Simulation summary

At the DFT (r2SCAN) level, a Vac_La[0] center in tetragonal La2Pt3AgSn4 (P-4m2, no. 115) (simulation box of 30 atoms) shows an average outward movement of the atoms coordinating the defect site of -0.002 angstrom and a displacement d_max of the most displaced host atom of 0.132 angstrom.

According to DFT (r2SCAN), hexagonal BeLa3CrS7 (P6_3, no. 173) (remark: not the ground state) has a largest single-site spin moment (m_max) of 2.867 μB.